When the (100) surface of CdHg2SeTe2 in Imm2 (9.0 Å film) is calculated with HSE06, the conduction band minimum below the vacuum level is 4.26 eV.

We ran HSE06 on the C2 Mg1 (110) surface in P42/mnm, tetragonal (thickness t = 8.3 Å) and found that its conduction band minimum below the vacuum level is 3.19 eV.

When the Cu1 S3 Sr1 Y1 (010) surface in P21/m, monoclinic (thickness t = 7.7 Å) is calculated with GGA-PBEsol, the conduction band minimum below the vacuum level is 3.09 eV.

When the (10-10) surface of Rb2AuCl in R-3m (5.4 Å film) is calculated with mBEEF, the conduction band minimum below the vacuum level is 1.90 eV.

When the Al1 As1 S1 Zn1 (11-20) surface in R3m, rhombohedral (thickness t = 9.8 Å) is calculated with r²SCAN+rVV10, the conduction band minimum below the vacuum level is 3.87 eV.

When the monoclinic LaTaO4 (001) surface in P21/c, monoclinic (thickness t = 11.5 Å) is calculated with GGA-PBEsol, the conduction band minimum below the vacuum level is 1.85 eV.

We ran r²SCAN on a (100) film of Mg2 N3 Ta1 (~10 Å slab cut parallel to {11-20} of the hexagonal parent structure, with Cd occupying the outermost Mg sites) and found that its conduction band minimum below the vacuum level is 3.17 eV.

When a sheet of W2S3Te in C2/m (2 layers) is calculated with LDA, the conduction band minimum below the vacuum level is 3.55 eV.